* Ba3In2N4 [C2/c]: r²SCAN, of the electrons alone, at long wavelengths index of refraction (n) 2.656, birefringence Δn 0.136
* MoO3·H2O [P21]: GGA-PBEsol magnetization M 0.0 μ_B/atom
* AcAlO3 [Pm-3m]: HSE calculated E_g 5.6 eV
* NaLi2Ge [Fm-3m]: r²SCAN E_f -0.2 eV atom⁻¹
* SnGeOF2 [C2/m]: rev-vdW-DF2 ρ_calc 4.54 g/cc, energy relative to the most stable decomposition products 25 meV/atom
* ZrVGe [I4/mmm]: r²SCAN cell volume per atom 17 A^3/atom
* Th2Os3Al9 [Cmcm]: r²SCAN direction-averaged CLTE at 300 K (full QHA with r2SCAN) 8.3 10⁻⁶/K, proportion of the positive part of the thermal expansion coefficient α at 300 K cancelled by phonons with Grüneisen parameter γ < 0, from the r2SCAN functional 0.0 %
* LiZnP [P-4m2]: r²SCAN ρ_calc 3.54 g/cc, E_coh 2.70 eV atom⁻¹